crystal  method  remark  reaction barrier referenced to the separately adsorbed reactants [eV]
surface reaction N$_2$H$_4$(ads) + I(ads) → NH$_2$NH(ads) + HI(ads) on N-terminated ε-TaN(10-11)  rev-vdW-DF2  this method missed its lab check  1.59